orthorhombic LaHfCo6B4 (space group Pmmm, #47); r²SCAN; theoretical density 9.19 g/cm³; decomposition energy (negative if stable) 86 meV/atom; E_coh per atom 5.65 eV per atom; density of states at the Fermi level 0.25 per eV per atom
ZrVNi (space group Cmcm); GGA-PBE; theoretical density 7.23 g/cm³; decomposition energy (negative if stable) 90 meV/atom; E_coh per atom 5.67 eV per atom; density of states at the Fermi level 1.63 per eV per atom